Simulation summary

| Compound | Case | Functional | Remark | Quadrupole coupling C_Q of ⁶⁷Zn [MHz] |
|---|---|---|---|---|
| amorphous GaZnO_x (Ga/Zn = 2/1) | Zn atom (bonded to 4 O; 3.95 Å from the defect) at an O vacancy holding one H (charge +1; as H on metal; the missing O was bonded to 3 Ga; nearest metals Ga at 1.8 Å, Ga at 2.0 Å, Ga at 2.3 Å, Ga at 3.3 Å and Zn at 3.4 Å) | LAK on r²SCAN geometries | such values missed their lab check; a learned potential made the glass | -27.8 |